CrAu$_2$O$_2$ (space group P$\bar{3}$m1), +1% (0001) biaxial strain, out-of-plane dimension fixed
functional: PBEsol
remark: without LO-TO splitting
maximum zone-center phonon frequency (no LO-TO splitting): 542 cm-1

SnRuMg$_2$ (space group P6$_3$/mmc)
functional: PBEsol
near-Fermi-level density of states (DOS, window half-width ≈ 0.2 eV): 0.602 states/eV per atom
arithmetic mean of the Voigt and Reuss shear moduli: 38.92 GPa
polycrystalline Young's modulus (Hill): 102.3 GPa
elastic tensor component C$_{11}$: 180.3 GPa
elastic tensor component C$_{12}$: 105.6 GPa
elastic tensor component C$_{13}$: 40.31 GPa

Ga$_2$Sr$_3$O$_6$ (space group I4/mmm)
functional: PBEsol
calculated E$_{gap}$: 1.20 eV

Cd6HgSe3Te4 (space group R3m)
functional: TASK
conduction-band effective mass: 0.11 m_0